First-principles data

PBEsol run on AsSc3Te (space group P21/m) finished: Debye temperature (elastic) = 334.6 K
HSE12 run on fluorite-type In2Pt(311) surface, film thickness 5.8 Å finished: DOS within ~0.2 eV of E_F = 0.492 states/eV per atom
mBEEF run on CoPd2Sc4Zn (space group R-3m) finished: calculated bandgap energy = 0.00 eV
r2SCAN run on Al5N2PSbAs (space group Cm) finished: DOS within ~0.4 eV of E_F = 0.156 states/eV per atom
PBEsol+DMFT run on Fe2Mg (space group Fd-3m), neutral Fe vacancy (VFe), cell size N_atoms = 24 finished: largest long-lived d-shell local moment in the paramagnetic state = 1.900 μ_B, largest equal-time local magnetic moment of any d shell = 2.390 μ_B
HISS run on BaInPdSn2(100) surface (space group I4mm), film thickness 4.8 Å (remark: doubtful: it includes the strain energy of another functional's geometry) finished: surface energy per unit area = 0.68 J/m²
BLYP run on Cd3PbSSe3 (space group Pmm2) finished: mean atomic volume = 32.6 A^3/atom
PBEsol run on Sc5CN4 (space group I4/m), neutral N vacancy, 30-atom cell (remark: doubtful: the average over energy may be far from the value at the Fermi level itself, and can even change the other way) finished: DOS within ~0.4 eV of E_F = 0.184 states/eV per atom
HSE06+D3(BJ) run on Nb2S6Se4Sn3 (space group P1), In on the Sn site (InSn) (next to 4 S and 2 Se), 1 of 6 replaced finished: calculated E_LUMO − E_HOMO = 0.000 eV
r2SCAN+D3(BJ) run on Au8Pd3(001) surface (space group C2/m), film thickness 9.9 Å finished: work function Φ = 5.15 eV
MS2 run on ordered Mg0.5Zn0.5O (space group P3m1) finished: calculated widest DOS gap near the Fermi level E_F = 1.623 eV, calculated E_LUMO − E_HOMO = 1.623 eV; vs observed: Mg0.5Zn0.5O (alloy): band gap 4.5 eV (film, metastable solid solution)
HSE06 run on Cd5Mg2Te7 (space group R3m) finished: calculated widest DOS gap near the Fermi level E_F = 1.845 eV, calculated E_LUMO − E_HOMO = 1.845 eV